Computed values

[DFT (r2SCAN)] amorphous indium gallium zinc oxide with an atomic ratio of In:Ga:Zn = 1:4:1, In atom (bonded to 6 O; 3.69 Å from the defect) at an O vacancy (charge 0; the missing O was bonded to 1 In, 2 Ga and 1 Zn; nearest metals Ga at 1.5 Å, Zn at 1.7 Å, Ga at 2.3 Å, In at 2.3 Å and Ga at 3.5 Å) (remark: not checked against measurements; a learned potential made the glass; with the core hole its sign may differ): initial-state In 1s binding-energy shift (relative to its element's mean in the defect-free film) = 0.16 eV, initial-state In 1s binding-energy shift (relative to the same atom without the defect) = 0.10 eV
[DFT (r2SCAN)] amorphous indium gallium zinc oxide with an atomic ratio of In:Ga:Zn = 2:1:2, In atom (bonded to 5 O; 3.96 Å from the defect) at an O vacancy (charge 0; the missing O was bonded to 1 Ga and 3 Zn; nearest metals Zn at 1.2 Å, Ga at 1.9 Å, Zn at 2.3 Å, Zn at 2.6 Å and Zn at 3.6 Å) (remark: not checked against measurements; a learned potential made the glass; with the core hole its sign may differ): initial-state In 1s binding-energy shift (relative to its element's mean in the defect-free film) = 0.27 eV, initial-state In 1s binding-energy shift (relative to the same atom without the defect) = 0.17 eV
[DFT (r2SCAN)] In-Ga-O in the amorphous phase (In:Ga at. ratio 2:1), In atom (bonded to 5 O; to 6 O without the defect; 2.43 Å from the defect) at an O vacancy (charge +2; the missing O was bonded to 4 In; nearest metals In at 2.3 Å, In at 2.4 Å, In at 2.5 Å, In at 2.8 Å and In at 3.0 Å) (remark: not checked against measurements; a learned potential made the glass; without the cell's charged background, about 0.2 eV higher per unit of positive charge; with the core hole its sign may differ): initial-state In 1s binding-energy shift (relative to its element's mean in the defect-free film) = 0.36 eV, initial-state In 1s binding-energy shift (relative to the same atom without the defect) = 0.35 eV
[DFT (r2SCAN)] In-Ga-O in the amorphous phase (In:Ga at. ratio 3:1), In atom (bonded to 5 O; 2.52 Å from the defect) at interstitial H (charge -1; as a hydroxyl; nearest metals In at 2.5 Å, In at 2.5 Å, In at 2.8 Å, In at 3.0 Å and In at 3.3 Å) (remark: not checked against measurements; a learned potential made the glass; it may ionize in a larger cell; metals trap two of the electrons, and in HSE06 such forms are almost never as stable as charge +1; includes a lasting rearrangement of the glass; without the cell's charged background, about 0.2 eV higher per unit of positive charge; with the core hole its sign may differ): initial-state In 1s binding-energy shift (relative to its element's mean in the defect-free film) = 0.15 eV, initial-state In 1s binding-energy shift (relative to the same atom without the defect) = -0.11 eV
[DFT (r2SCAN)] In-Zn-O in the amorphous phase (In:Zn at. ratio 5:1), In atom (bonded to 5 O; 3.45 Å from the defect) at interstitial H (charge +1; as a hydroxyl; nearest metals Zn at 2.4 Å, In at 2.7 Å, In at 2.8 Å, In at 3.0 Å and In at 3.5 Å) (remark: not checked against measurements; a learned potential made the glass; without the cell's charged background, about 0.2 eV higher per unit of positive charge; with the core hole its sign may differ): initial-state In 1s binding-energy shift (relative to its element's mean in the defect-free film) = -0.04 eV, initial-state In 1s binding-energy shift (relative to the same atom without the defect) = 0.03 eV
[DFT (r2SCAN)] amorphous indium gallium zinc oxide with an atomic ratio of In:Ga:Zn = 5:1:6, In atom (bonded to 5 O; 3.09 Å from the defect) at interstitial H (charge -1; as H on metal; nearest metals Zn at 1.6 Å, Zn at 1.7 Å, In at 3.1 Å, In at 3.4 Å and Zn at 3.4 Å) (remark: not checked against measurements; a learned potential made the glass; usually not the lowest form at this charge; includes a lasting rearrangement of the glass; without the cell's charged background, about 0.2 eV higher per unit of positive charge; with the core hole its sign may differ): initial-state In 1s binding-energy shift (relative to its element's mean in the defect-free film) = 0.28 eV, initial-state In 1s binding-energy shift (relative to the same atom without the defect) = -0.03 eV
[DFT (r2SCAN)] In-Ga-O in the amorphous phase (In:Ga at. ratio 1:1), In atom (bonded to 4 O; to 5 O without the defect; 3.89 Å from the defect) at an O vacancy with one H 3.3 Å away (charge -1; as H on metal; the missing O was bonded to 1 In and 2 Ga; the metals nearest to the vacant site are In at 1.5 Å, Ga at 1.7 Å, Ga at 2.7 Å, Ga at 3.5 Å and In at 3.7 Å) (remark: not checked against measurements; a learned potential made the glass; metals trap two of the electrons, and in HSE06 such forms are almost never as stable as charge +1; without the cell's charged background, about 0.2 eV higher per unit of positive charge; with the core hole its sign may differ): initial-state In 1s binding-energy shift (relative to its element's mean in the defect-free film) = 0.65 eV, initial-state In 1s binding-energy shift (relative to the same atom without the defect) = 0.42 eV
[DFT (r2SCAN)] In-Zn-O in the amorphous phase (In:Zn at. ratio 1:2), In atom (with a share of the trapped electrons; neighbours O at 2.06, 2.09 and 2.31 Å; nearest metal Zn at 2.56 Å; 3.11 Å from the defect) at interstitial H (charge -1; as a hydroxyl; nearest metals Zn at 2.5 Å, Zn at 2.7 Å, In at 2.8 Å, Zn at 2.8 Å and In at 3.1 Å) (remark: not checked against measurements; a learned potential made the glass; it may ionize in a larger cell; metals trap two of the electrons, and in HSE06 such forms are almost never as stable as charge +1; includes a lasting rearrangement of the glass; without the cell's charged background, about 0.2 eV higher per unit of positive charge; with the core hole its sign may differ): initial-state In 1s binding-energy shift (relative to its element's mean in the defect-free film) = -0.15 eV, initial-state In 1s binding-energy shift (relative to the same atom without the defect) = -0.30 eV
[DFT (r2SCAN)] In-Zn-O in the amorphous phase (In:Zn at. ratio 2:1), In atom (bonded to 6 O; 3.34 Å from the defect) at interstitial H (charge -1; as a hydroxyl; nearest metals In at 2.4 Å, In at 2.7 Å, In at 2.7 Å, In at 3.3 Å and In at 3.4 Å) (remark: not checked against measurements; a learned potential made the glass; it may ionize in a larger cell; metals trap two of the electrons, and in HSE06 such forms are almost never as stable as charge +1; without the cell's charged background, about 0.2 eV higher per unit of positive charge; with the core hole its sign may differ): initial-state In 1s binding-energy shift (relative to its element's mean in the defect-free film) = 0.11 eV, initial-state In 1s binding-energy shift (relative to the same atom without the defect) = 0.12 eV
[DFT (r2SCAN)] amorphous indium gallium zinc oxide with an atomic ratio of In:Ga:Zn = 2:1:1, In atom (bonded to 5 O; 3.96 Å from the defect) at an O vacancy holding one H (charge -1; as H on metal; the missing O was bonded to 1 In, 1 Ga and 1 Zn; nearest metals Ga at 1.5 Å, In at 1.9 Å, Zn at 2.4 Å, Ga at 3.4 Å and Ga at 3.6 Å) (remark: not checked against measurements; a learned potential made the glass; it may ionize in a larger cell; metals trap two of the electrons, and in HSE06 such forms are almost never as stable as charge +1; without the cell's charged background, about 0.2 eV higher per unit of positive charge; with the core hole its sign may differ): initial-state In 1s binding-energy shift (relative to its element's mean in the defect-free film) = 0.37 eV, initial-state In 1s binding-energy shift (relative to the same atom without the defect) = -0.07 eV
[DFT (r2SCAN)] amorphous indium gallium zinc oxide with an atomic ratio of In:Ga:Zn = 4:1:1, In atom (bonded to 5 O; 2.14 Å from the defect) at an O vacancy with one H 3.5 Å away (charge -1; as H on metal; the missing O was bonded to 2 In and 1 Ga; the metals nearest to the vacant site are In at 1.7 Å, In at 1.8 Å, In at 2.1 Å, In at 3.0 Å and In at 3.6 Å) (remark: not checked against measurements; a learned potential made the glass; it may ionize in a larger cell; metals trap two of the electrons, and in HSE06 such forms are almost never as stable as charge +1; without the cell's charged background, about 0.2 eV higher per unit of positive charge; with the core hole its sign may differ): initial-state In 1s binding-energy shift (relative to its element's mean in the defect-free film) = 0.38 eV, initial-state In 1s binding-energy shift (relative to the same atom without the defect) = 0.08 eV
[DFT (r2SCAN)] amorphous In-Ga-Zn oxide (In:Ga:Zn = 1:3:2), In atom (neighbours O at 2.09, 2.09, 2.14, 2.18 and 2.21 Å; nearest metal Ga at 3.25 Å; 2.48 Å from the defect) at interstitial H (charge +1; as a hydroxyl; nearest metals Zn at 2.4 Å, In at 2.5 Å, Zn at 2.6 Å, Ga at 2.8 Å and Zn at 3.5 Å) (remark: not checked against measurements; a learned potential made the glass; without the cell's charged background, about 0.2 eV higher per unit of positive charge; with the core hole its sign may differ): initial-state In 1s binding-energy shift (relative to its element's mean in the defect-free film) = 0.38 eV, initial-state In 1s binding-energy shift (relative to the same atom without the defect) = 0.63 eV